Computed values

a Cu₃Co(110) slab (Fm3̄m) (4.1 Å film) was studied in PET-OMat-S (machine-learned potential), where its surface energy γ equals 1.6 J m-2.
The (010) surface of Pt3Ge (C2/m) (11.7 Å film) was studied in PBE, where its surface energy γ equals 1.9 J m-2.
Within SevenNet-0 (machine-learned potential), an AgAu(101̄0) slab (R3̄m) (6.8 Å film) is found to have a surface energy γ of 0.8 J m-2.
Within LDA, a ZnSn₂O₃(100) slab (C2/m) (8.9 Å film) (remark: doubtful: it includes the strain energy of another functional's geometry) is found to have a surface energy γ of 0.6 J m-2.
a CrAgS₂(112̄0) slab (R3m) (5.2 Å film) was studied in SevenNet-l3i5 (machine-learned potential), where its surface energy γ equals 0.5 J m-2.
a L11 CuNi(101̄0) slab (3.6 Å film) was studied in PBEsol, where its surface energy γ equals 2.3 J m-2.
Within PET-MAD-S 1.6 (machine-learned potential), the (11-20) surface of VWN2 (P-6m2) (7.1 Å film) is found to have a surface energy γ of 2.9 J m-2.
Within r2SCAN, the (010) surface of TiTaSi4 (Amm2) (5.3 Å film) is found to have a surface energy γ of 2.0 J m-2.
Within rSCAN, a Ba₂Te₃(110) slab (I4₁md) (4.7 Å film) (remark: doubtful: it includes the strain energy of another functional's geometry) is found to have a surface energy γ of 0.3 J m-2.
a TlCuSe₂(110) slab (I4̄2d) (8.3 Å film) was studied in PBE+D3(BJ) (remark: doubtful: it includes the strain energy of another functional's geometry), where its surface energy γ equals 0.5 J m-2.
a Rb₄PCl(100) slab (Pmn2₁) (5.3 Å film) was studied in PBE (remark: doubtful: it includes the strain energy of another functional's geometry), where its surface energy γ equals 0.2 J m-2.
a TiHfGe₂Si₂(110) slab (F222) (10.9 Å film) was studied in PBEsol (remark: doubtful: it includes the strain energy of another functional's geometry), where its surface energy γ equals 2.1 J m-2.
Within PBE, a CdMgO₂(110) slab (P4/mmm) (11.5 Å film) is found to have a surface energy γ of 0.5 J m-2.
As measured, Al2O3 (phase not stated) has a mean surface energy of 0.905 J/m² (polycrystal). Within SCAN, an Al₂O₃(112̄0) slab (R3m) (6.0 Å film) (remark: doubtful: it includes the strain energy of another functional's geometry) is found to have a surface energy γ of 1.4 J m-2.
Within PBE, a wolframite-type NbScO₄(001) slab (P2/c) (7.6 Å film) (remark: doubtful: it includes the strain energy of another functional's geometry) is found to have a surface energy γ of 1.2 J m-2.
Within PET-OMat-S (machine-learned potential), a Mn₂CaP₂(112̄0) slab (P3̄m1) (5.6 Å film) is found to have a surface energy γ of 1.1 J m-2.